Calculated properties

Mg6AuZn (I4/mmm), (100) surface, 6.8 Å film by PBEsol -> surface energy 0.83 J/m2
Cd1 Cu2 S3 Se1 Si1(010) (Cm), slab thickness = 3.9 Å by HISS (remark: doubtful: it includes the strain energy of another functional's geometry) -> surface energy 0.49 J/m2
Ca1 La2 Zn1(001) (Immm), slab thickness = 6.1 Å by PET-OMAD-S (machine-learned potential) -> surface energy 1.12 J/m2
CeAl (Cmcm), (110) surface, 8.6 Å film by BEEF-vdW (remark: doubtful: it includes the strain energy of another functional's geometry) -> surface energy 1.18 J/m2
IrSb (P63/mmc), (11-20) surface, 6.0 Å film by r2SCAN+SOC (remark: doubtful: it includes the strain energy of another functional's geometry) -> surface energy 1.26 J/m2
In1 O8 V2 Y1(100) (I-4m2), slab thickness = 10.5 Å by PET-MAD-S 1.6 (machine-learned potential) -> surface energy 0.59 J/m2
Cr1 Hf1 N3 Ti1(11-20) (P3m1), slab thickness = 4.6 Å by HSE06 (remark: not the ground state; doubtful: it includes the strain energy of another functional's geometry) -> surface energy 2.73 J/m2
Pd5 Te1(010) (C2/m), slab thickness = 11.9 Å by r2SCAN+SOC (remark: doubtful: it includes the strain energy of another functional's geometry) -> surface energy 1.47 J/m2
Mg1 N2 Ta1(101) (I41/amd), slab thickness = 11.5 Å by HSE06 (remark: doubtful: it includes the strain energy of another functional's geometry) -> surface energy 2.46 J/m2
As1 Nb1 O1 Y1(100) (P4/nmm), slab thickness = 9.8 Å by SevenNet-0 (machine-learned potential) -> surface energy 1.06 J/m2
Ag2 Au4 Ca1(101) (I4/mmm), slab thickness = 8.5 Å by LDA (remark: doubtful: it includes the strain energy of another functional's geometry) -> surface energy 1.29 J/m2
Al3 Ni4 Zn1(110) (P4/mmm), slab thickness = 6.1 Å by HSE06 (remark: doubtful: it includes the strain energy of another functional's geometry) -> surface energy 1.67 J/m2
Sc4 Zn1(101) (I4/mmm), slab thickness = 6.4 Å by r2SCAN -> surface energy 1.39 J/m2
CsRbO (R3m), (11-20) surface, 4.1 Å film by LDA (remark: doubtful: it includes the strain energy of another functional's geometry) -> surface energy 0.23 J/m2
ordered ScSe0.8S0.2(010) (Immm), slab thickness = 10.7 Å by PBEsol -> surface energy 0.48 J/m2
ordered In0.5Al0.5S(010) (Ima2), slab thickness = 4.5 Å by PBEsol -> surface energy 0.54 J/m2